DFT results

Task: estimate the PBEsol result for a neutral Sb vacancy in scandium zinc antimonide (Sc6ZnSb2) in #189 (periodic cell with 27 atoms).
Answer: density of states within about 0.4 eV of the Fermi energy 1.396 states/eV per atom

Q: What does rev-vdW-DF2 give for a freestanding sheet of niobium titanium tin sulfide (NbTi2SnS8) in #5 (1L) (remark: doubtful: it includes the strain energy of another functional's geometry)?
A: The formation energy from the elements is -1.02 eV per atom.

Q: What does HSE06 give for Ge at the O position (4-fold site) in orthorhombic YTiO3 (1/24 substitution) (remark: doubtful: it includes the strain energy of another functional's geometry)?
A: The substitution energy E_sub is 9.29 eV.

Task: estimate the HSE06 result for Nb substituting for Ti (next to 3 C) in Ti5Al2C2N in R-3m (1 in 20).
Answer: density of states within about 0.4 eV of the Fermi energy 0.287 states/eV per atom

Q: What does r²SCAN+D3(BJ)-ATM give for a neutral Cs vacancy in Cs2TeI4 in I4/mmm (28-atom cell, from the pure elements) (remark: doubtful: it includes the strain energy of another functional's geometry)?
A: The ΔEf is 4.21 eV.

Q: What does r²SCAN give for IrRuNi6Ge2Si6 in #146?
A: The density ρ is 8.313 g/cc, the nearest-neighbor distance averaged over all atoms is 2.384 angstrom, the length of lattice vector a is 6.420 angstrom, the c is 16.10 angstrom, the average bond length from Ru to its 13 closest atoms is 2.636 angstrom and the average bond length from Ir to its 13 closest atoms is 2.654 angstrom.

Task: estimate the HSE06 result for the (110) surface of YZr2Zn in P4mm (9.3 Å film) (remark: doubtful: it includes the strain energy of another functional's geometry).
Answer: surface formation energy 1.30 J m⁻²

Q: What does PBEsol give for a (110)-cut slab of intermetallic W6Ag (t_film ≈ 8 Å, surface ∥ parent {521}_cubic, outermost W → Ta)?
A: The nearest-neighbor distance averaged over all atoms is 2.578 angstrom, the geometric thickness (center to center of the outermost atoms) is 7.271 angstrom and the distance from a substituted site to the nearest host atom in the film is 2.554 angstrom.

Task: estimate the r²SCAN result for Ge substituting for Ga (14-fold site) in Ir3PtGa4 in P4/mmm (1 in 16).
Answer: density of states within about 0.4 eV of the Fermi energy 0.241 states/eV per atom

Task: estimate the HSE06 result for the (100) surface of Mg3ZnO4 in Imm2 (5.2 Å film).
Answer: calculated energy gap 3.80 eV

Q: What does r²SCAN give for niobium tungsten boride (Nb2WB6) in #166?
A: The density of states within about 0.4 eV of the Fermi energy is 0.364 states/eV per atom and the mixing energy relative to NbB2 and WB2 in the P6/mmm structure is -7.318 meV per atom.

Task: estimate the r²SCAN result for a (100) slab of lanthanum copper sulfide (LaCuS2) in #62 (slab thickness = 14.3 Å).
Answer: E_vac − E_CBM 3.14 eV